## SiBr₃CH₃* → SiBr₃* + CH₃* on the Si-terminated C49-TiSi₂(021) surface (a < c < b)
rev-vdW-DF2 results
C-Si distance in the transition state (breaking bond): 2.44 Å
magnitude of the transition state's imaginary frequency (rigid slab): 405 cm-1
net Bader charge on the adsorbate in the transition state: -0.32 e
zero-point correction to the forward barrier: -0.07 eV

## reaction cyclo[C(CH2CH3)(SiCl3)CHCHCHCH]* → (EtCp)* + SiCl3* on Ni/Si-terminated NiSi(010) (axes b < a < c)
rev-vdW-DF2 results
remark: the barrier may be too low, as DFT didn't follow the whole path
C-Si distance in the transition state (breaking bond): 3.17 Å
magnitude of the transition state's imaginary frequency (rigid slab): 25 cm-1
net Bader charge on the adsorbate in the transition state: -1.39 e
zero-point correction to the forward barrier: -0.12 eV